ωB97X-D3(BJ) run on gas-phase ligand exchange Si(CH3)3(N(CH3)2) + Al(CH3)3 → Si(CH3)4 + Al(N(CH3)2)(CH3)2 finished: reaction entropy at 298 K and 1 bar = -29.8 J/(mol K), zero-point contribution to the reaction enthalpy = 4.8 kJ/mol
ωB97X-D3(BJ) run on gas-phase reaction HfI4 + Si(OCH3)(OSiH3)3 → Hf(CH3O)I3 + SiI(OSiH3)3, second reactant: a molecular model of a methoxy group; surface modeled: silica finished: reaction entropy at 298 K and 1 bar = 11.6 J/(mol K), zero-point contribution to the reaction enthalpy = -1.9 kJ/mol